Computed values

r2SCAN+U run on CeLaMo₂O₈ [I-4, no. 82] finished: in-plane electron effective mass m*ab = 2.9 m_e, electron m* (∥ c) = 4.6 m_e
r2SCAN+rVV10 run on BaP₃PaZn [P2₁/m, no. 11] finished: electron effective mass in a direction tilted 12 degrees from the a axis = 0.58 m_e, electron effective mass along the b axis = 0.68 m_e, me* at 12° from the ab-plane normal = 1.7 m_e
r2SCAN run on PZO [R-3c, no. 167] finished: in-plane electron effective mass m*ab = 0.46 m_e, electron m* (∥ c) = 0.41 m_e
r2SCAN run on FK₂ORb [P2₁/m, no. 11] finished: electron effective mass me* at 9° from c = 0.49 m_e, effective electron mass at 9° to the a* axis = 0.61 m_e, electron effective mass along the b axis = 0.65 m_e
r2SCAN+U run on vanadium dioxide [C2/c, no. 15] finished: effective electron mass at 23° to the [101] direction = 1.0 m_e, electron effective mass along the b axis = 2.2 m_e, effective electron mass at 16° to the [10−1] direction = 3.4 m_e
r2SCAN+rVV10 run on CsInSe2 [C2/c] finished: me* at 4° from the ab-plane normal = 0.33 m_e, electron effective mass perpendicular to that direction = 0.24 m_e
r2SCAN run on pyrargyrite (silver thioantimonite) [R3c, no. 161] finished: in-plane electron effective mass m*ab = 0.46 m_e, electron m* (∥ c) = 0.43 m_e
r2SCAN+rVV10 run on UCl₃·7H₂O [P-1, no. 2] finished: effective electron mass at 11° to the [11−1] direction = 0.74 m_e, effective electron mass at 17° to the [111] direction = 0.78 m_e, effective electron mass at 10° to the [1−10] direction = 0.82 m_e